First-principles data

Crystal	Symmetry	Functional	Result
Al$_4$PdCa	No. 63	DFT (r2SCAN)	worst-axis ρ$_{0λ}$ 24.5 ×10⁻¹⁶ Ω m²
CuSc$_2$Ge	No. 11	DFT (r2SCAN)	D(E$_F$) 0.60 per eV per atom